{"formula": "BaPt3As", "sg": "C2/c", "xc": "r2SCAN", "electronic density of states near the Fermi level (within about 0.4 eV) [states/eV per atom]": 0.441}
{"formula": "4Hc-TaSe2", "xc": "LDA", "electronic density of states near the Fermi level (within about 0.4 eV) [states/eV per atom]": 0.685}
{"formula": "Ga3Al2P4Sb(010) slab", "sg": "Imm2", "case": "film 7.9 angstroms in thickness", "xc": "LDA", "ionization potential [eV]": 4.91}
{"formula": "NaGeF2Br", "sg": "P21/m", "xc": "r2SCAN", "remark": "doubtful", "reciprocal of the direction-averaged inverse hole effective mass [mₑ]": 1.536}
{"formula": "CoFe(110) slab", "sg": "Pm-3m", "case": "film 9.9 angstroms in thickness", "xc": "HSE12s", "net magnetization [μ_B/atom]": 2.50}
{"formula": "HfNb2TiO8", "sg": "C2", "xc": "PBEsol", "electronic density of states near the Fermi level (within about 0.4 eV) [states/eV per atom]": 0.551, "highest spin moment of any atom [μB]": 0.477}
{"formula": "Co2AgAl", "sg": "P-6m2", "xc": "PBEsol", "ΔEf [eV atom⁻¹]": 0.10}
{"formula": "A15 Ta3Au", "case": "tungsten incorporated on the tantalum sublattice, 1/24 substitution", "xc": "HISS", "electronic density of states near the Fermi level (within about 0.4 eV) [states/eV per atom]": 0.785}